At the WC level, cubic perovskite strontium hafnate (at 8 GPa) shows an electron effective mass of 0.46 electron masses.

At the PBE level, TiO2 [P3121] (remark: doubtful) shows a hole mass (harmonic mean over directions) of 1.724 m_e. As measured, TiO2 (anatase, I41/amd) has a hole mass of 0.8 m_e.

According to r2SCAN, Heusler AuAgZn<sub>2</sub> has an elastic constant C44 of 60.27 GPa and a Poisson's ratio (Hill average) of 0.401.

At the rVV10 level, HfSiGe2 [P-4m2] shows a computed band gap of 0.00 eV.

At the PBE level, a sheet of chromium triiodide (CrI<sub>3</sub>) (+3% biaxial strain in its plane) shows a computed band gap of 1.31 eV.

According to PET-MAD-S 1.6 (machine-learned potential), NbWSi<sub>4</sub> [C2/m] has a volume of 13.9 Å³ per atom.

According to LDA, AuSbP<sub>2</sub>O<sub>7</sub> [C2] has a computed band gap of 1.87 eV.

According to PBEsol, Bi2RuAlO6 [R-3] has a formation energy of -1.59 eV per atom.